Calculated properties

With LAK ΔSCF on r2SCAN geometries, we obtain for a Ga atom (with a share of the trapped electrons; neighbours O at 1.96, 1.98 and 2.01 Å; H at 1.76 Å; nearest metal Ga at 2.43 Å; 1.36 Å from the defect) at an O vacancy holding one H (charge -1; as H on metal; the missing O was bonded to 2 Ga and 1 Zn; nearest metals Ga at 1.4 Å, Ga at 2.1 Å, Zn at 2.6 Å, Ga at 2.9 Å and Ga at 3.1 Å) in non-crystalline In–Ga–Zn oxide with [In]:[Ga]:[Zn] = 1:2:1 (remark: not checked against measurements; a learned potential made the glass; it may ionize in a larger cell; metals trap two of the electrons, and in HSE06 such forms are almost never as stable as charge +1; without the cell's charged background, about 0.2 eV higher per unit of positive charge) a Ga 2p binding energy relative to the average for gallium in the defect-free film of -0.59 eV.
Calculations on a Ga atom (neighbours O at 1.90, 1.92, 2.00 and 2.00 Å; H at 1.61 Å; nearest metal Ga at 2.93 Å; 1.61 Å from the defect) at an O vacancy with one H 2.1 Å away (charge -1; as H on metal; the missing O was bonded to 3 Ga; the metals nearest to the vacant site are Ga at 1.5 Å, Ga at 1.6 Å, Ga at 2.1 Å, Ga at 3.2 Å and Zn at 3.3 Å) in amorphous Ga-Zn-O with Ga:Zn = 5:1 with HSE06 ΔSCF on r2SCAN geometries (remark: not checked against measurements; a learned potential made the glass; metals trap two of the electrons; without the cell's charged background, about 0.2 eV higher per unit of positive charge) yield a Ga 2p binding energy relative to the average for gallium in the defect-free film of -0.23 eV.
With HSE06 ΔSCF, we obtain for a Ga atom (bonded to 3 N at 1.98 to 2.10 Å and 1 Ga at 2.67 Å; 1.8 Å from the defect's centre; 1.7 Å into the Al0.25Ga0.75N from the interface at the Ga face (0001) of GaN) at an N vacancy (charge -1; 1.0 Å into the Al0.25Ga0.75N from the interface at the Ga face (0001) of GaN) in a stack of Al₀.₂₅Ga₀.₇₅N coherently grown on (0001)-oriented GaN (remark: atoms' shifts narrowly missed their lab check; one small model of the interface; the alloy is an ordered stand-in) a ΔE_B(Ga 2p) relative to the same atom in the defect-free system of -0.86 eV.
Calculations on a Ga atom (neighbours O at 1.82, 1.84 and 1.91 Å; H at 1.60 Å; nearest metal Ga at 2.68 Å; 1.6 Å from the defect) at an O vacancy with two H 3.4 and 5.8 Å away (charge +2; as one H on metal and a hydroxyl; the missing O was bonded to 2 Ga and 1 Zn; the metals nearest to the vacant site are Ga at 1.7 Å, Ga at 2.0 Å, Zn at 2.2 Å, Ga at 3.3 Å and Zn at 3.4 Å) in amorphous Ga-Zn oxide (Ga:Zn = 2:1) with r2SCAN ΔSCF (remark: not checked against measurements; a learned potential made the glass; includes a lasting rearrangement of the glass; without the cell's charged background, about 0.2 eV higher per unit of positive charge) yield a Ga 2p binding energy relative to the average for gallium in the defect-free film of 0.09 eV.
With LAK ΔSCF on r2SCAN geometries, we obtain for a Ga atom (neighbours O at 1.88, 1.88, 1.89 and 1.90 Å; nearest metal Ga at 2.97 Å; 3.92 Å from the defect) at an O vacancy (charge +2; the missing O was bonded to 3 Ga; nearest metals Ga at 1.9 Å, Ga at 1.9 Å, Ga at 2.0 Å, Ga at 3.5 Å and Ga at 3.6 Å) in amorphous In-Ga-O with In:Ga = 1:5 (remark: not checked against measurements; a learned potential made the glass; without the cell's charged background, about 0.2 eV higher per unit of positive charge) a Ga 2p binding energy relative to the average for gallium in the defect-free film of 0.63 eV.
Calculations on a Ga atom (neighbours O at 1.85, 1.88, 1.92 and 2.19 Å; H at 1.61 Å; nearest metal Ga at 2.86 Å; 1.61 Å from the defect) at an O vacancy holding two H (charge 0; as two H on metals; the missing O was bonded to 2 Ga and 1 Zn; nearest metals Ga at 1.8 Å, Ga at 1.9 Å, Zn at 2.4 Å, Zn at 2.6 Å and Ga at 3.4 Å) in amorphous Ga-Zn oxide (Ga:Zn = 1:1) with r2SCAN ΔSCF (remark: not checked against measurements; a learned potential made the glass; includes a lasting rearrangement of the glass) yield a Ga 2p binding energy relative to the average for gallium in the defect-free film of 0.04 eV.
With LAK ΔSCF on r2SCAN geometries, we obtain for a Ga atom (neighbours O at 1.80, 1.85, 1.85 and 1.91 Å; nearest metal Zn at 2.85 Å; 2.08 Å from the defect) at an O vacancy (charge +2; the missing O was bonded to 3 Ga and 1 Zn; nearest metals Ga at 2.1 Å, Ga at 2.3 Å, Ga at 2.3 Å, Zn at 2.4 Å and Ga at 3.0 Å) in non-crystalline In–Ga–Zn oxide with [In]:[Ga]:[Zn] = 1:3:2 (remark: not checked against measurements; a learned potential made the glass; without the cell's charged background, about 0.2 eV higher per unit of positive charge) a Ga 2p binding energy relative to the average for gallium in the defect-free film of 0.70 eV.
With r2SCAN ΔSCF, we obtain for Cu on Ga's site in wurtzite GaN (P63mc) (charge -2, atom: Ga with 4 N at 1.88 to 1.98 Å, 3.2 Å from the defect) (remark: such values missed their lab check, which had only other elements) a Ga 2p BE shift vs. pristine crystal of -0.98 eV, an initial-state Ga 2p binding-energy shift with respect to the pristine crystal of -0.95 eV and a core-hole screening component of the gallium 2p XPS chemical shift vs. the defect-free crystal of -0.03 eV.
Calculations on a Ga atom (with a share of the trapped electrons; neighbours O at 1.83, 1.91 and 1.94 Å; nearest metal Ga at 2.43 Å; 2.36 Å from the defect) at an O vacancy holding one H (charge -1; as H on metal; the missing O was bonded to 2 In and 1 Ga; nearest metals In at 1.6 Å, Ga at 2.4 Å, In at 2.4 Å, Ga at 2.8 Å and Zn at 3.1 Å) in non-crystalline In–Ga–Zn oxide with [In]:[Ga]:[Zn] = 2:3:1 with HSE06 ΔSCF on r2SCAN geometries (remark: not checked against measurements; a learned potential made the glass; metals trap two of the electrons, and in HSE06 such forms are almost never as stable as charge +1; without the cell's charged background, about 0.2 eV higher per unit of positive charge) yield a Ga 2p binding energy relative to the average for gallium in the defect-free film of -0.36 eV.